Within r²SCAN-L, tetragonal BaMgIn3 (I-4m2, #119) (+1% isotropic strain within the (001) plane) is found to have an atomic volume of 30.0 Å3/atom.
monoclinic Sc4SnO8 (C2/m, #12) was studied in B3LYP, where its calculated minimum vertical band gap equals 5.579 eV.
tetragonal SrGeSSe (P4/mmm, #123) was studied in DFT-r2SCAN, where its mass density equals 4.374 g/cm3, its mean nearest-neighbour distance equals 2.903 Å, its lattice parameter along the a axis equals 4.212 Å, its lattice constant c equals 5.806 Å and its mean bond length between the Ge site and its 6 nearest neighbours equals 2.953 Å.
Within r²SCAN+D3(BJ), monoclinic SrAl4O7 (C2/c, #15) (+2% isotropic strain within the (001) plane) is found to have a calculated minimum vertical band gap of 4.234 eV. Measurements on SrAl4O7 (C2/c) find an optical gap of 5.11 eV (powder, doped with 15% Dy3+, combustion synthesis, UV absorption).
Within DFT-HSE06, orthorhombic Sr2Zn3NiSi4N2 (C222, #21) is found to have a mean density of states in a window of roughly ±0.4 eV centred on EF of 0.181 states/eV per atom, a frequency of the highest optical mode at Γ in the computed cell of 994.1 1/cm and an alloy formation enthalpy from the I4/mmm parent compounds SrNi2Si2N and SrZn2Si2N of -12.03 meV atom⁻¹.
orthorhombic Rb3Li2I5 (Immm, #71) was studied in DFT-PBEsol, where its electron band mass equals 0.29 m0.
Within DFT-HSE06, orthorhombic Li2PbSSe2 (Cmc21, #36) is found to have a calculated minimum vertical band gap of 1.869 eV.
Within SevenNet-l3i5 (machine-learned potential), rhombohedral Ti2YS (R3m, #160) (remark: without LO-TO splitting) is found to have an ω_max(Γ) of 410 1/cm.